An O atom (bonded to 2 Ga and 1 Zn at 1.83 to 1.89 Å) in amorphous In-Ga-Zn oxide (In:Ga:Zn = 1:3:2) (defect-free, quenched sample 4) was studied in LAK on r²SCAN geometries (remark: such values missed their lab check; a learned potential made the glass), where its oxygen-17 quadrupolar coupling C_Q equals 4.68 MHz.

Within HSE06 ΔSCF, a Si atom (bonded to 3 O at 1.58 to 1.76 Å and 1 C at 1.85 Å; 3.3 Å from the defect's centre; 0.8 Å into the amorphous SiO2 from the interface) at interstitial C (charge +2; 0.7 Å into the amorphous SiO2 from the interface) in a stack of SiO2 layer on the 4H-SiC(11-20) surface (remark: atoms' shifts narrowly missed their lab check; one small model of the interface; atoms move off their sites; the frozen core made Si's shifts 12% too large in test molecules; includes this model's interface dipole) is found to have a Si 2p binding energy minus its average over interior sites of the 4H-SiC without the defect of 3.37 eV.

Within rev-vdW-DF2, the reaction Zr(N(CH3)2)2(Cp)* → Zr(N(CH3)2)2* + (Cp)* on Si-terminated ZrSi2(021) (axes c < a < b) (remark: the saddle has no imaginary mode on a rigid slab; the barrier may be far too high, as the path may not begin at the reactant's lowest pose; DFT didn't follow the whole path) is found to have a d_TS(Zr-C), breaking bond of 3.22 Å, a net Bader charge on the adsorbate in the activated complex of -0.43 e and a ΔZPE‡ (forward) of -0.09 eV.

gaseous POCl (name: chlorooxophosphorus) was studied in binary-encounter-Bethe (BEB) theory on Hartree-Fock orbitals with an ωB97M-V threshold (remark: not checked against measurements), where its maximum total EI cross section equals 7.01 Å² and its electron energy at the peak of the ionisation cross section equals 78 eV.

Titanium at the zirconium position (Ti_Zr) in monoclinic zirconium dioxide (P21/c) (charge +2, spin 1, about C1 symmetry, nucleus: Ti with 7 O at 1.89 to 2.17 Å, part of the defect, 2.11 Å from the atom with the most spin) was studied in PBEsol on HSE06 geometries (remark: not checked against measurements; a lower, rearranged state exists), where its ⁴⁷Ti QCC equals -19.5 MHz.

Within r²SCAN, platinum at the silicon position (Pt_Si) in molybdenum disilicide (I4/mmm) (chemical-potential range limited by precipitation of the pure elements or by vacancies forming spontaneously, without other compounds as competing phases) (remark: not checked against measurements; may not be converged with the cell's size) is found to have a heat of solution of bulk platinum at the Mo-rich limit of 1.64 eV and a heat of solution of bulk platinum at the Si-rich limit of 2.35 eV.

An interstitial hydrogen atom next to substitutional silver (H_i–Ag_Si) in silicon-I (N↑ − N↓ equivalent to 1 μB at q = +1 and 2 μB at q = 0) was studied in r²SCAN (remark: the spin is unsure; such values missed their lab check), where its lattice relaxation energy in charge state +1, starting from the relaxed structure of charge state 0 equals 0.04 eV, its Huang–Rhys factor S for relaxation in charge state +1 from the geometry of charge state 0 equals 2.9, its effective mode energy in charge state +1, one-dimensional +1/0 configuration coordinate equals 14 meV, its lattice relaxation energy in charge state 0, starting from the relaxed structure of charge state +1 equals 0.08 eV, its Huang–Rhys factor S for relaxation in charge state 0 from the geometry of charge state +1 equals 5.7 and its effective mode energy in charge state 0, one-dimensional +1/0 configuration coordinate equals 15 meV.

A C atom (bonded to H, C, Si and Cu) of gaseous (hexafluoroacetylacetonato)(vinyltrimethylsilane)copper (Cu(hfac)(vtms)) (isolated molecular species) was studied in r²SCAN on r²SCAN+rVV10 geometries, where its Bader atomic charge q(C) in the electronic ground state equals -0.81 e and its Bader charge of C with the core hole (hole charge included) equals -1.41 e.

an unsupported (001) nanosheet comprising 4 cationic layers of orthorhombic Pca21-HfO2 (c as the polar axis, unpassivated, surface polarity assigned as cleaved) was studied in PBEsol on r²SCAN+rVV10 geometries (remark: not checked against measurements), where its relative energy of the parent bulk polymorph, referenced to bulk monoclinic P21/c equals 60.0 meV per cation.

a short-circuited Mo(110)/Hf0.5Zr0.5O2(001)/Mo(110) capacitor with a polar Pca2_1 film (8 cation planes thick, ordered alloy, bcc Mo strained to fit the film, abrupt single-domain model, polarization counted from cubic fluorite, with 1/6 O removed for each outermost cation at its top interface, polarized toward the top interface, at the interface that the polarization points toward) was studied in r²SCAN+rVV10 (remark: not checked against measurements; the film reconstructed here), where its number of contacts per unit area between film O and electrode Mo atoms equals 8.8 per nm², its minimum distance between O in the film and Mo in the electrode equals 2.13 Å, its interatomic distance averaged over O(film)···Mo(electrode) contacts equals 2.18 Å, its number of contacts per unit area between film Zr and electrode Mo atoms equals 13.9 per nm², its minimum distance between Zr in the film and Mo in the electrode equals 2.75 Å and its interatomic distance averaged over Zr(film)···Mo(electrode) contacts equals 3.14 Å.

Within PBE0-D3(BJ)//ωB97X-D3(BJ), the gas-phase dissociation Rh(iPr-amd)(CO) → Rh(CO) + iPr-amd (iPr-amd: N,N'-diisopropylacetamidinato) (remark: not checked against measurements) is found to have a bond strength (BDE, 0 K) of 3.22 eV.

Within GGA-PBEsol, wurtzite Al0.75Sc0.25N alloyed with Ga at 25% of the cation sites (stress-free, Al24Sc12Ga12N48 SQS supercell, one configuration) is found to have a clamped static relative permittivity perpendicular to the c axis of 10.07 and a clamped static relative permittivity along the c axis of 12.74.

Within ωB97M-V//PBE0-D3(BJ), gaseous Al(OH) is found to have a ground-spin-state multiplicity of 1.

The etch step Cl2(g) → Cl (on a further Si) + Cl (on a further Si), with the surface's Ge-Si and Ge-Si parted (the first reaction of Cl2 near the Ge-Ge back bond of (*Ge)2(*SiH)GeH) on H-terminated Si0.5Ge0.5(100)-(2×1) surface with one H per dimer atom (surface area of 1.22 nm² per cell) was studied in r²SCAN+rVV10 (remark: not checked against measurements; one random arrangement of the alloy), where its binding energy of the reactant on the surface before reaction (negative if bound) equals -0.30 eV.

Within r²SCAN + Landauer transport, N at the (10-13)[1-210] symmetric tilt grain boundary in hcp Ru (interstitial impurity, 1.5 impurity atoms per nm²) (remark: this method missed its lab check on pure metals' clean boundaries; may not be converged) is found to have an excess specific resistance relative to the clean boundary of 0.041 fΩ m², an AR of 0.360 fΩ m², an average reflection probability R of 38.8 % and a conductance per area from the Landauer formula of 1.079 ×10¹⁵ S/m².

Within rev-vdW-DF2//r²SCAN+rVV10, the removal of one surface atom as In(g) on clean InP(110) surface after uptake of 5.4 F atoms/nm² (surface area of 1.47 nm² per cell) (remark: not checked against measurements; a rebuilt layer, which a real surface needn't reach; an upper bound) is found to have a removal energy of the most easily removed site found, with surface species providing any ligands of 4.67 eV.